| crystal | symmetry | method | Voigt–Reuss–Hill shear modulus [GPa] | polycrystalline Young's modulus (Hill) [GPa] | elastic modulus C11 [GPa] | elastic modulus C12 [GPa] | elastic modulus C44 [GPa] |
|---|---|---|---|---|---|---|---|
| F6HgMgRb2 | Fm-3m, No. 225 | r²SCAN | 27.06 | 71.83 | 115.0 | 46.55 | 23.10 |